DFT results

interstitial H near the interface of amorphous Al2O3 on β-Ga2O3(-201), d = 1.2 Å from interface 2 into a-Al2O3, bonding: 1 O (q = +1), 1 Ga (q = -1)
functional: r2SCAN meta-GGA
remark: one site in one model; a metastable level in HSE06; the same calculation in HSE06 missed its lab check
defect transition energy (0/-1) measured upward from the top of the β-Ga2O3 valence band: 1.43 eV